Computed values

4H-SiC (P63mc), O on C's site, 4H polytype, hexagonal (h) C site, neutral, O relaxed off the site, 1e20 defects/cm³, 300 K, relaxation-time approximation; PBEsol (partly with r²SCAN force constants) + T-matrix and Boltzmann transport (remark: the same calculation in r2SCAN missed its lab check; from a small supercell, whose images affect the defect strongly); phonon frequency f_50 at 50% of the accumulated κ_ph 2.6 THz; phonon MFP Λ at κ_cum/κ_L = 50% 1300 nm
substitutional N at the O site in a-InGaZnO with In:Ga:Zn = 1:1:4, O site originally coordinated by Ga (1.82 Å) and two Zn (1.90 and 1.94 Å); HISS (remark: a learned potential made the glass; not checked against measurements, and a related check on crystals missed; a single hole may be bound too weakly; one site in one model); effective Hubbard correlation energy U of the defect 0.75 eV
single yttrium atom on free-standing graphene with a V2(555-777) defect; HSE06+rVV10 on r²SCAN+rVV10 geometries (remark: not checked against measurements; an electronic state is unsure); through-sheet diffusion barrier from where the atom lands 6.57 eV
O diffusion along the (10-13)[1-210] symmetric tilt grain boundary in hcp Ru; r2SCAN (remark: this method missed its lab check); energy of O in the substitutional position above its ground-state configuration there 0.42 eV; energy penalty for interstitial occupancy by O relative to its most stable state there 0.00 eV
orthorhombic Al6Re (Cmcm, no. 63), substitutional Re on the Al sublattice paired with a single Al vacancy; PBEsol (remark: not checked against measurements); association energy (Al vacancy and Re on Al's site, positive if bound) 0.00 eV
*SiH3CH3 → *CH3 + *SiH3 on the Si-terminated (111) facet of CoSi2; harmonic transition-state theory on RPBE//rev-vdW-DF2; log10 of the reverse rate constant in s⁻¹ at 300 °C, per site at unit coverages -7.8; log10 of the reactive uptake coefficient per gas-surface collision at T = 300 °C -21.5
germanium, H-vacancy pair (H_i–V_Ge), total magnetic moment 1 μB for q = -2 and 0 μB for q = -3; DD-r²SCAN (remark: less sure for a partly filled level; such values missed their lab check); emission FWHM at 0 K for hole capture in charge state -3 0.06 eV
a 5-atom Co cluster on bare TiN(100), lowest form found, unreacted with the surface; RPBE (remark: the same calculation in r2SCAN+rVV10 missed its lab check); energy gain per atom on clustering of isolated adatoms (positive if clustering is favorable) 1.20 eV; single-atom removal energy, referenced to an isolated adatom on the surface 2.09 eV; energy per metal atom referenced to the bulk phase of the metal 1.29 eV; E_b = (E_slab + n E_atom − E_cluster/slab)/n 3.06 eV; energy required to break up into separate 3- and 2-atom clusters on the surface 2.42 eV
Ca-doped tetragonal (P42/nmc) ZrO2 with Ca on 3.12% of cation sites and compensating vacancies on 1.56% of O sites, coherent with the (111) plane of the polar phase at 0% biaxial strain, in its own most stable orientation, one SQS supercell (Zr31CaO63); r²SCAN+rVV10 (remark: this method missed its lab check); energy difference from the polar Pca2_1 film, E − E_film(Pca2_1) 14.5 meV per formula unit
scission of surface-bound COH into surface-bound OH and a carbon adatom on the Ni/Si termination of NiSi(111); RPBE//rev-vdW-DF2; E_a from the adsorbed reactant 0.47 eV
gaseous Mo(EtCp)2⁺, quartet, cation of: bis(ethylcyclopentadienyl)molybdenum; ωB97X-D3(BJ); Hirshfeld charge on Mo 0.59 e; Hirshfeld charge on each ethylcyclopentadienyl ligand 0.21 e; unpaired spin population on molybdenum from Hirshfeld analysis 2.57; Hirshfeld spin population on each ethylcyclopentadienyl ligand 0.21
ligand-loss step on Al/Sc-terminated Al3Sc(111) (Sc(CH3CH(CH2)CH3)I2* → ScI2* + CH3CH(CH2)CH3*); optB88-vdW//rev-vdW-DF2 (remark: the same calculation in rev-vdW-DF2 missed its lab check; the saddle is mainly another motion than the bond's breaking); E_a from the adsorbed reactant 0.69 eV
Ti (P63/mmc), Ti vacancy at the prismatic ⟨a⟩ edge dislocation, Burgers vector 1/3⟨11-20⟩, line along [0001], glide plane (1-100), one defect per 9.2 Å of line; PBEsol; distance r from the core center, most stable site 1.4 angstrom; Voronoi excess volume of its most favourable core site before segregation -4.4 %
InGaZnO4 with an amorphous structure, O atom (bonded to 1 In, 1 Ga and 2 Zn; 2.63 Å from the defect) at an O vacancy holding one H (charge -1; as H on metal; the missing O was bonded to 3 In and 1 Zn; nearest metals Zn at 1.5 Å, Zn at 1.7 Å, Zn at 1.8 Å, Zn at 2.4 Å and Zn at 3.2 Å); LAK on r²SCAN geometries (remark: such values missed their lab check; a learned potential made the glass; metals trap two of the electrons, and in HSE06 such forms are almost never as stable as charge +1; includes a lasting rearrangement of the glass); electric quadrupole coupling constant C_Q of the O-17 nucleus -3.64 MHz
the gas-phase reaction TaCl4(NMe2) → TaHCl4 + MeN=CH2; CCSD(T)//PBE0-D3(BJ) (remark: not checked against measurements); reaction enthalpy at 298 K 210.9 kJ/mol
BiMe3 adsorbed on bare Cu(111), coverage 1.14 per nm², intact; r²SCAN+rVV10 (remark: this method missed its lab check); adsorption energy (negative if bound) -1.18 eV
cubic molybdenum(411) surface (Im-3m, no. 229), stepped surface with (211) terraces, unreconstructed; PBEsol (remark: not checked against measurements); workfunction 3.91 eV [lab value: Mo (Im-3m): work function = 4.6 eV (approximate value)]
amorphous oxide with a metal composition of In:Ga:Zn = 2:3:1, Ga atom (bonded to 5 O and 1 H; to 5 O without the defect; 2.10 Å from the defect) at an O vacancy holding one H (charge -1; as H on metal; the missing O was bonded to 1 In, 2 Ga and 1 Zn; nearest metals Zn at 1.5 Å, Ga at 1.8 Å, Ga at 2.1 Å, Zn at 2.6 Å and In at 3.6 Å); LAK on r²SCAN geometries (remark: such values missed their lab check; a learned potential made the glass; metals trap two of the electrons, and in HSE06 such forms are almost never as stable as charge +1); ⁷¹Ga quadrupole coupling constant (C_Q) 21.2 MHz
Co(0001) (clean surface), (cyclopentadienyl)trimethoxohafnium adsorbed, cell footprint 0.84 nm²; r²SCAN+rVV10 (remark: crowded by its periodic images); change in the cell's dipole moment on adsorption (positive if its positive end points outward) 0.68 e Å; change in work function upon adsorption -1.44 eV; ZPE correction to E_ads 0.03 eV; adsorption entropy from harmonic vibrational frequencies at 250 °C and 1 bar -255 J/(mol K)
HF2⁻-mediated Si–N bond breaking in the Si(OH)2F-NHSiH3 cluster model of silicon nitride in water, with 3 extra explicit water molecules and 1 M etchant, via an associative route; r²SCAN-D4/SMD//B3LYP-D4 (remark: this method missed its lab check; the change with temperature is unreliable; ωB97M-V's Si-N barriers are far below those from measured etch rates); log₁₀(k_TST/s⁻¹) per bond (80 °C, [etchant] = 1 M) 7.4
Pca2₁ HfO2 with Al on 3.12% and V on 3.12% of the cation sites, zero stress, single Hf30AlVO64 SQS, single domain, axis 1 ∥ long axis, axis 3 ∥ P (fluorite reference); r2SCAN (remark: not checked against measurements); elastic modulus C11 296 GPa; elastic modulus C22 391 GPa; elastic modulus C33 395 GPa; elastic modulus C23 127 GPa; elastic modulus C13 84 GPa; elastic modulus C12 114 GPa
aqueous cleavage of the Si-H bond of Si(AsH2)(SiH3)(OH)-H (a cluster model of silicon with arsenic) by HF2⁻, with 3 extra explicit water molecules and 1 M etchant, via an associative route; r²SCAN-D4/SMD//B3LYP-D4 (remark: this method missed its lab check); effective activation Gibbs energy at 25 °C (maximum rise above the lowest preceding minimum, reactants included) 44.0 kJ/mol; log₁₀(k_TST/s⁻¹) per bond (25 °C, [etchant] = 1 M) 5.1
amorphous Si3N4 with 4.3 NH2 and 4.3 NH per nm², reaction N-H* + Hf(OiPr)4 → N-Hf(OiPr)3* + iPrOH (Hf(OiPr)4 = tetraisopropoxohafnium) at a full inhibitor layer of acetic acid (bound by AcOH + NH2* → C2H3O2* + NH3; 4.3 per nm²), less one molecule per cell,, 1.16 nm² cell, gas at 10 Pa; transition-state theory on ωB97M-V//r²SCAN+rVV10 (remark: not checked against measurements; its edge-sharing tetrahedra may be unusually reactive; one patch of a glass that a learned potential made; the slab has a lower form; with estimated vibrations); log10 of the reverse rate constant in s⁻¹ at 250 °C 8.3; log10 of the fraction of impinging molecules that react at 250 °C -5.9
the gas-phase dissociation InMe2(hfac)⁻ → InMe(hfac)⁻ + CH3, hfac: hexafluoroacetylacetonato; ωB97M-V//ωB97X-D3(BJ) (remark: not checked against measurements); reaction energy for dissociation at 0 K 2.24 eV